Formula & System & Method & Remark & Result \\
\hline
3-atom Mg cluster on β-Si$_{3}$N$_{4}$(10-10) with 4.5 NH$_{2}$ and 4.5 NH per nm² & lowest-energy 3D or upright configuration & r²SCAN+rVV10 & - & minimum Mg–Mg distance within the cluster 3.02 Å; d$_{min}$ to surface N 2.20 Å; overall charge state of the cluster from Bader charge analysis 0.27 e; Hirshfeld net spin population N↑ − N↓ of the cluster 0.0 Bohr magnetons; E$_{adh}$, frozen free-cluster reference (positive = bound) 1.42 eV \\
a 3-atom Mg cluster on Mo(110), with half a layer of O in threefold hollows (2×1) & lowest form found, including any reaction with the surface & r²SCAN+rVV10 & it reacts with the surface, and a lower structure may well be missing & minimum Mg–Mg distance within the cluster 2.80 Å; d$_{min}$ to surface O 1.92 Å; overall charge state of the cluster from Bader charge analysis 5.12 e; Hirshfeld net spin population N↑ − N↓ of the cluster 0.0 Bohr magnetons; E$_{adh}$, frozen free-cluster reference (positive = bound) 7.27 eV \\
Mg2 adsorbed on single-layer 1T-PtSe$_{2}$ & energetically preferred flat adsorption geometry & r²SCAN+rVV10 & - & minimum Mg–Mg distance within the cluster 2.97 Å; d$_{min}$ to surface Se 2.68 Å; Hirshfeld net spin population N↑ − N↓ of the cluster 0.0 Bohr magnetons; E$_{adh}$, frozen free-cluster reference (positive = bound) 1.96 eV \\